r2SCAN+rVV10 predicts that C14H18Br2At2N2 (P-1) (at 4.5 GPa) (remark: doubtful) has a hole mass (harmonic mean over directions) of 1.180 m_e.
LDA predicts that C₁₀H₈I₂N₂Pt (C2/c, monoclinic) (at 2 GPa) has a hole mass (harmonic mean over directions) of 2.302 m_e.
rVV10 gives C₁₈H₁₀F₂N₂ (P2₁/c, monoclinic) (remark: doubtful) a hole mass (harmonic mean over directions) of 5.964 m_e.
GGA-PBEsol predicts that cadmium pyrosulfate (CdS₂O₇) (P1̄, triclinic) (remark: doubtful) has a hole mass (harmonic mean over directions) of 3.412 m_e.